Compound  Space group  Method  Remark  Top optical phonon [cm-1]
TaMo₃Au₂  Amm2  DFT-PBEsol  without LO-TO splitting  231